First-principles data

Compound & Symmetry & Functional & Result & observed \\
\hline
YNiIO6 & P312 & r2SCAN & hole eff. mass (ab plane) 5.5 m0; hole effective mass along c 44 m0 & - \\
Ba3Ti4O9 & C2 & r2SCAN+U & b-axis hole mass m$_h$,b 3.4 m0; m$_h$* (3° from c) 3.7 m0; effective hole mass along a direction tilted 3° from the normal to the b–c plane 18 m0 & - \\
monoclinic CaAl$_2$O$_4$ (calcium monoaluminate) & P2$_1$/m & r2SCAN & hole eff. mass (a direction) 0.57 m0; b-axis hole mass m$_h$,b 1.7 m0 & - \\
KAg2Be2F7 & R32 & r2SCAN & hole eff. mass (ab plane) 22 m0 & - \\
monoclinic La$_2$FeN$_3$ & C2/c & r2SCAN & m$_h$* (6° from c*) 1.8 m0; m$_h$ at 6° to [100] 3.0 m0; b-axis hole mass m$_h$,b 15 m0 & - \\
tetragonal GaN (gallium mononitride) & P4$_2$/mnm & r2SCAN & hole eff. mass (ab plane) 1.1 m0; hole effective mass along c 1.8 m0 & GaN (wurtzite, P63mc): hole mass 0.512 m_e (in the basal plane, B valence band), hole mass 0.3 m_e (along c, crystal-field split-off hole) \\
C2H3N3S & P21/c & r2SCAN+rVV10 & b-axis hole mass m$_h$,b 9.8 m0; m$_h$* (4° from c) 24 m0; effective hole mass along a direction tilted 4° from the normal to the b–c plane 44 m0 & - \\
tetragonal PbMn$_2$F$_8$ & I$\bar{4}$2m & r2SCAN+U & hole eff. mass (ab plane) 4.1 m0; hole effective mass along c 27 m0 & - \\